When ScPd6Al5 in Cmmm is calculated with r²SCAN, the plasma frequency ωp is 5.54 eV, the rms electron group velocity at EF is 7.12 ×10⁵ m/s, the λ × ρ0 is 11.8 ×10⁻¹⁶ Ω m², the smallest intraband plasma frequency is 5.17 eV, the max. plasma freq. is 6.17 eV and the ρ × λ (best axis) is 9.99 ×10⁻¹⁶ Ω m². We ran r²SCAN on Ca7Pd2Au2 in Imm2 and found that its plasma frequency ωp is 3.06 eV, its rms electron group velocity at EF is 4.74 ×10⁵ m/s, its λ × ρ0 is 25.9 ×10⁻¹⁶ Ω m², its smallest intraband plasma frequency is 2.87 eV, its max. plasma freq. is 3.32 eV and its ρ × λ (best axis) is 23.3 ×10⁻¹⁶ Ω m². When Pd3Se2 in Cmcm is calculated with r²SCAN, the plasma frequency ωp is 4.53 eV, the rms electron group velocity at EF is 4.98 ×10⁵ m/s, the λ × ρ0 is 12.7 ×10⁻¹⁶ Ω m², the smallest intraband plasma frequency is 3.10 eV, the max. plasma freq. is 5.17 eV and the ρ × λ (best axis) is 10.4 ×10⁻¹⁶ Ω m². We ran r²SCAN+rVV10 on Li3Sr2HgSb4 in P-4m2 and found that its plasma frequency ωp is 4.50 eV, its rms electron group velocity at EF is 15.7 ×10⁵ m/s, its λ × ρ0 is 38.1 ×10⁻¹⁶ Ω m², its smallest intraband plasma frequency is 0.24 eV, its max. plasma freq. is 5.51 eV and its ρ × λ (best axis) is 25.4 ×10⁻¹⁶ Ω m². We ran r²SCAN on Ba9Sr2Ca in P4/mmm and found that its plasma frequency ωp is 1.78 eV, its rms electron group velocity at EF is 3.03 ×10⁵ m/s, its λ × ρ0 is 51.0 ×10⁻¹⁶ Ω m², its smallest intraband plasma frequency is 1.75 eV, its max. plasma freq. is 1.84 eV and its ρ × λ (best axis) is 47.7 ×10⁻¹⁶ Ω m². When IrPtAg in P4/nmm is calculated with r²SCAN, the plasma frequency ωp is 5.88 eV, the rms electron group velocity at EF is 5.78 ×10⁵ m/s, the λ × ρ0 is 8.93 ×10⁻¹⁶ Ω m², the smallest intraband plasma frequency is 4.62 eV, the max. plasma freq. is 6.42 eV and the ρ × λ (best axis) is 7.18 ×10⁻¹⁶ Ω m². When Ti2IrCu in Fm-3m is calculated with r²SCAN, the plasma frequency ωp is 3.61 eV, the rms electron group velocity at EF is 2.71 ×10⁵ m/s and the λ × ρ0 is 11.2 ×10⁻¹⁶ Ω m². When Sc3Au2 in P4/mbm is calculated with r²SCAN, the plasma frequency ωp is 2.14 eV, the rms electron group velocity at EF is 2.02 ×10⁵ m/s, the λ × ρ0 is 24.8 ×10⁻¹⁶ Ω m², the smallest intraband plasma frequency is 1.85 eV, the max. plasma freq. is 2.63 eV and the ρ × λ (best axis) is 19.1 ×10⁻¹⁶ Ω m². When Hf3In5 in Cmmm is calculated with r²SCAN, the plasma frequency ωp is 4.20 eV, the rms electron group velocity at EF is 5.70 ×10⁵ m/s, the λ × ρ0 is 16.9 ×10⁻¹⁶ Ω m², the smallest intraband plasma frequency is 3.45 eV, the max. plasma freq. is 4.61 eV and the ρ × λ (best axis) is 14.0 ×10⁻¹⁶ Ω m². When Co3Ni in Pmmn is calculated with r²SCAN, the plasma frequency ωp is 6.23 eV, the rms electron group velocity at EF is 5.48 ×10⁵ m/s, the λ × ρ0 is 9.16 ×10⁻¹⁶ Ω m², the smallest intraband plasma frequency is 6.14 eV, the max. plasma freq. is 6.33 eV and the ρ × λ (best axis) is 7.78 ×10⁻¹⁶ Ω m². When CoPd2Te6 in C2/m is calculated with r²SCAN+rVV10, the plasma frequency ωp is 3.84 eV, the rms electron group velocity at EF is 6.17 ×10⁵ m/s, the λ × ρ0 is 23.5 ×10⁻¹⁶ Ω m², the smallest intraband plasma frequency is 3.13 eV, the max. plasma freq. is 4.20 eV and the ρ × λ (best axis) is 20.2 ×10⁻¹⁶ Ω m². We ran r²SCAN+rVV10 on Y3AuTe2 in Fddd and found that its plasma frequency ωp is 1.60 eV, its rms electron group velocity at EF is 1.98 ×10⁵ m/s, its λ × ρ0 is 42.2 ×10⁻¹⁶ Ω m², its smallest intraband plasma frequency is 1.41 eV, its max. plasma freq. is 1.71 eV and its ρ × λ (best axis) is 38.0 ×10⁻¹⁶ Ω m². When LaScTe2 in R-3m is calculated with r²SCAN+rVV10, the plasma frequency ωp is 4.50 eV, the rms electron group velocity at EF is 5.79 ×10⁵ m/s, the λ × ρ0 is 15.0 ×10⁻¹⁶ Ω m², the smallest intraband plasma frequency is 4.41 eV, the max. plasma freq. is 4.68 eV and the ρ × λ (best axis) is 14.2 ×10⁻¹⁶ Ω m². When PaSc2Os3 in P-3m1 is calculated with r²SCAN, the plasma frequency ωp is 5.05 eV, the rms electron group velocity at EF is 7.89 ×10⁵ m/s, the λ × ρ0 is 15.5 ×10⁻¹⁶ Ω m², the smallest intraband plasma frequency is 4.88 eV, the max. plasma freq. is 5.37 eV and the ρ × λ (best axis) is 13.6 ×10⁻¹⁶ Ω m². We ran r²SCAN on Co2Pd4As3 in Amm2 and found that its plasma frequency ωp is 3.23 eV, its rms electron group velocity at EF is 4.21 ×10⁵ m/s, its λ × ρ0 is 21.3 ×10⁻¹⁶ Ω m², its smallest intraband plasma frequency is 2.32 eV, its max. plasma freq. is 3.75 eV and its ρ × λ (best axis) is 15.4 ×10⁻¹⁶ Ω m². When Sr6Mg7 in R-3m is calculated with r²SCAN, the plasma frequency ωp is 3.28 eV, the rms electron group velocity at EF is 4.11 ×10⁵ m/s, the λ × ρ0 is 20.3 ×10⁻¹⁶ Ω m², the smallest intraband plasma frequency is 3.13 eV, the max. plasma freq. is 3.36 eV and the ρ × λ (best axis) is 19.5 ×10⁻¹⁶ Ω m².